a-In-Ga-Zn-O (In:Ga:Zn = 1:1:4) containing an F_i defect / HSE06 (relaxed in HSE06) (remark: a learned potential made the glass; not checked against measurements; a lower hop is often missed; one hop doesn't show how mobile it is) / standard deviation over sites of the lowest single-hop barrier (charge -1, F moves to another place): 0.33 eV
a-In-Hf-Zn-O (In:Hf:Zn = 3:1:2) containing an H_i defect, charge -1, with H bonded to In at 1.89 Å, In at 1.94 Å, and 2.40 Å from the nearest O / r²SCAN (remark: a learned potential made the glass; this method's wavenumbers just missed their lab check) / highest harmonic wavenumber of H: 1430 cm-1 / Bader charge of H: -0.48 e
the transition state for diffusion of O into the N-terminated ε-TaN(10-11) surface, 1.2 O atoms/nm², between its most stable site on the surface and that up to 2.15 Å deep / rev-vdW-DF2 / largest displacement of a host atom: 0.32 Å / strain energy of the host lattice: 1.22 eV
N diffusion toward the bulk at the Si-terminated (111) surface of C54 TiSi2, axes a < b < c, 1.5 N atoms/nm², from its most stable site up to 2.15 Å deep to that 2.15 to 4.3 Å deep / rev-vdW-DF2 (remark: not checked against measurements; the clean surface is partly reconstructed; not the effective barrier, as the route passes a lower minimum that would trap the atom) / energy of the saddle point relative to the starting site (without zero-point energy): 1.30 eV
a-In-Zn-O (cation ratio In:Zn = 1:2), O atom (neighbours Zn at 2.00 Å (which has 4 O), Zn at 2.05 Å (4 O), In at 2.20 Å (6 O), In at 2.22 Å (5 O)), defect-free, quenched sample 7 / LAK ΔSCF on r2SCAN geometries (remark: not checked against measurements; a learned potential made the glass) / core-level O 1s binding-energy shift (relative to its element's mean in the defect-free film): -0.22 eV
H3O⁺-mediated acidic hydrolysis of the Si-H bond of Si(SiH3)2F-H in water (model of silicon), 3 further explicit waters, etchant at 1 mol/L, associative path / DLPNO-CCSD(T)/CBS//B3LYP-D4 plus ωB97M-V/SMD solvation (remark: this method missed its lab check; probably too high, as the hydronium must stay beside the bond) / Gibbs energy of the reactant complex relative to the separated reactants (25 °C): 40.7 kJ/mol / Gibbs energy of the intermediate relative to the separated reactants (adduct, 25 °C): 69.8 kJ/mol / Gibbs energy of the second transition state relative to the separated reactants (Si-H breaks and 2 H transfers, 25 °C): 120.0 kJ/mol / Gibbs energy of the product complex relative to the separated reactants (25 °C): -31.3 kJ/mol
Ta (Im-3m), randomly placed Ir atoms on Ta sites, 12.0 per 100 lattice sites / GGA-PBEsol / density: 17.8 g/cm³ / volume change from the perfect crystal with as many sites (uncertain by 0.5 points or more): -3.1 %
acid-mediated hydrolysis of the silicon–chlorine bond by aqueous H3O⁺ on a halogen-etched silicon surface modeled as a Si(SiH3)3–Cl cluster, no further explicit waters, etchant at 1 mol/L, direct path with no adduct / ωB97M-V/C-PCM//B3LYP-D4 (remark: this method missed its lab check; with so few waters the barrier may be far off) / Gibbs energy barrier at 25 °C (largest rise from the reactants or any minimum reached first): 170.3 kJ/mol / log10 of the Eyring rate per bond in s⁻¹ (25 °C, 1 mol/L of etchant): -17.0
hydroxylated α-Al2O3(0001), with 15.3 bridging OH per nm², surface O atom (bonded to H and 2 Al, and to Al of the adsorbate; level with the adsorbate-free surface's top heavy atom; one of 2 alike) beside the adsorbed product of the step O-H* + Al(OiPr)3 → O-Al(OiPr)2* + iPrOH, coverage 0.73 per nm² / HSE06 ΔSCF on r2SCAN+rVV10 geometries (remark: its lab check passed, but had no case like this; the product may have lower forms) / core-level O 1s binding energy (from the vacuum level of the adsorbate-free surface, calibrated to one measured line): 536.24 eV / core-level O 1s binding-energy shift (relative to the substrate's own line): 2.08 eV
O vacancy in the interfacial region of orthorhombic Hf0.5Zr0.5O2(100) on amorphous Al2O3, 1.3 Å into the amorphous Al2O3 from interface 1, total charge 0, reaction: the O vacancy + H2 → 2 H on its cations / RPBE (remark: one path at one site in one model; the H2 is bound to the site; not checked against measurements) / energy of the transition state relative to the neutral site alone and H2 in the gas: 2.01 eV / energy of the final state relative to the neutral site alone and H2 in the gas: -0.03 eV
hydroxylated m-HfO2(-111) (2.3 terminal OH and 2.3 μ-OH per nm²), band of the O-H stretch of hydrogen-bonded OH bonded to two Hf (2 modes per cell) at the reacting site before the step O-H* + MoF6 → O-MoF5* + HF, 1.3 nm² cell / rev-vdW-DF2 (remark: other bonds also changed, which the equation doesn't show) / mean length of the stretching bonds: 1.012 Å
Pd2Al3 (P-3m1), unsupported (11-20) film with a thickness of 0.42 nm, made, 2 atomic layers, 300 K, current along [0001] / PBEsol + non-self-consistent spin-orbit coupling on rescaled r2SCAN geometries (remark: not checked against measurements) / ballistic conductance per width (Fermi level shifted by -0.2 eV): 4.86 G₀/nm / ballistic conductance per width (Fermi level shifted by -0.1 eV): 5.38 G₀/nm / ballistic conductance per width (Fermi level shifted by +0.1 eV): 4.77 G₀/nm / ballistic conductance per width (Fermi level shifted by +0.2 eV): 4.16 G₀/nm